tetragonal zircon BiVO4 (space group I41/amd), Cl on O's site
functional: r²SCAN with HSE06 band edges
remark: further charges may be stable
emission width at 300 K (hole capture at charge 0): 0.63 eV

scandium hafnium nitride (Sc₂Hf₃N₄) (space group P3̄m1, #164), neutral V_{Sc} defect, μ_Sc at the Sc-rich limit
functional: DFT (r2SCAN)
defect formation energy: 4.16 eV

Cu₂GeSe₃ (space group Cc, #9), Sb_{Ge} defect, under the most favorable growth conditions for the defect
functional: r²SCAN with HSE06 band edges
remark: further charges may be stable
formation energy with Fermi level at valence band top (charge -1): 1.59 eV

calcium fluoride (CaF₂) (space group Fm3̄m, #225), (V_{Ca}–Y_{Ca}) defect complex
functional: hybrid DFT (HSE06)
remark: shallow levels aren't counted
lowest stable charge: -1 e